lithium cyanide (space group Pnma, orthorhombic) by TM (remark: doubtful) → hole mass (harmonic mean over directions) 5.206 m_e
Ag$_{3}$C (space group P6$_{3}$22, hexagonal), same cell size and shape as Pd$_{3}$C by DFT-PBEsol → reflectance at 589 nm 48.20 %, refractive index at 589 nm 2.700, extinction coefficient at 589 nm 2.675, refractive index at 193 nm 1.561, extinction coefficient at 193 nm 1.637
MgMo$_{5}$Te$_{8}$ (space group F-43m, cubic) by DFT-HSE06 → formation energy 0.0 eV/atom
CaCdPH (space group P6$_{3}$mc, hexagonal) by WC → electron effective mass 0.43 m_e
NaTlAu2I4 (space group I222) by DFT-r2SCAN → hole mass (harmonic mean over directions) 0.921 m_e
delafossite PtCoO$_{2}$, uniaxial [0001] strain of -1.5% by AM05 → volume 10 Å³/atom
Zr$_{7}$W$_{6}$O$_{30}$ (space group P3, trigonal) by DFT-HSE06 → formation energy -2.7 eV/atom
PtI$_{2}$Br (space group C2/c, monoclinic), -1% equibiaxial strain in (001) by MACE-MPA-0 (machine-learned potential) → volume 35 Å³/atom
Sb2SSeTe (space group #12), -3% biaxial strain in the (100) plane by r2SCAN+D3(BJ) (remark: doubtful: so small a gap may close between the k-points) → calculated band gap 0.0 eV
Ca$_{2}$Ag$_{5}$Al$_{2}$ (space group P4/mmm, tetragonal) by DFT-PBEsol → calculated band gap 0.0 eV
A-type yttrium oxide (space group P-3m1, trigonal), uniaxial [1-100] strain of -2.4% by TM → calculated band gap 4.2 eV [experiment: unstrained Y2O3 (cubic, Ia-3): band gap 5.6 eV]
MnAuPd (space group I4mm, tetragonal) by PET-OMat-S (machine-learned potential) (remark: not the ground state) → formation energy -0.2 eV/atom